BiSb5Te5Se [P3m1]; LDA; ΔE_mix vs. P3m1 Bi6Te5Se and P3m1 Sb6Te5Se 10.94 meV atom⁻¹